compound & symmetry & system & method & total magnetic moment per atom [μB per atom] \\
\hline
FePt2Rh & I-4m2 & at 4 GPa & rev-vdW-DF2 & 0.86 \\